First-principles data

[optB88-vdW] Au6MgCu7 (Amm2, no. 38): density of states N(E) averaged over approximately EF ± 0.4 eV = 0.287 states/eV per atom
[HSE06] Fe3Ir(0001) slab (R-3m, no. 166), 5.1 Å film (remark: doubtful): electron work function = 4.17 eV
[PBEsol] LaIrPtGa2 (Cmme), Cu substituting for Pt, 1 in 6: ΔE_sub = 1.46 eV
[LDA] MoNiCu (P-6m2, no. 187), neutral point defect Va_Ni, 36-atom cell, from the pure elements (remark: doubtful: it includes the strain energy of another functional's geometry): energy of formation = 2.53 eV